A (0 1 0) slab of Rb4Au2O (rubidium gold oxide) [C2/m] (8.7 Å film) was studied in vdW-DF-cx, where its ionization energy equals 2.51 eV.

Within DFT-HSE06, WIr3 intermetallic [Pm-3m] is found to have a computed band gap of 0.00 eV.

The (10-11) surface of 4H-Ge [P63/mmc] (10.9 Å film, hydrogen-capped) was studied in DFT-HSE06, where its ionization energy equals 4.78 eV.

A neutral Cu-on-Au antisite in AuCu7 [Fm-3m] (32-atom cell) was studied in r2SCAN+SOC, where its density of states within about 0.4 eV of the Fermi level equals 0.307 states/eV per atom.